First-principles data

We ran RPBE on tungsten–silicon divacancy in tetragonal WSi2 (tungsten disilicide) (No. 139) (remark: the same calculation in r2SCAN missed its lab check on diffusion in compounds; a lower path may exist; uses lower magnetic states in which it wasn't relaxed; may not be converged with the cell's size) and found that its basal-plane diffusion activation energy Q, E_f + E_m, stoichiometric composition at 300 °C is 6.98 eV and its activation energy for diffusion along c (formation + migration), stoichiometric crystal at 300 °C is 8.37 eV.